Simulation summary

## O vacancy near the interface of HfO2/SiO2 on Si(001) (model 2), a-SiO2, 0.6 Å from interface 3, the 2nd SiO2/HfO2 interface, 1 Hf + 1 Si nearest neighbours
HISS results
remark: one site in one model; a nearby site is lower; a lower state of another sort isn't counted; the same calculation in HSE06 missed its lab check
ε(+2/0) − E_VBM, Si: 0.12 eV

## an O vacancy near the interface of SiO2 on Si(110), 3.4 Å into the amorphous SiO2 from interface 2, at a site bonded to 2 Si
r²SCAN results
remark: one site in one model; one charge is only metastable; its rebonding leaves an atom further out short of a bond; the same calculation in HSE06 missed its lab check
ε(+2/0) − E_VBM, Si: -0.42 eV